Simulation summary

Within PBEsol+DMFT, tetragonal TiCu2MgS4 (space group No. 82) is found to have a largest long-lived d-shell local moment in the paramagnetic state of 0.000 Bohr magnetons and a maximum equal-time d-shell moment of 1.475 Bohr magnetons.
The point defect Al_Zn (site 2 of 2) in orthorhombic Zn4Cu3Pt (space group No. 51) (substituted fraction x = 1/16) was studied in DFT (PBEsol), where its substitutional energy equals -0.51 eV.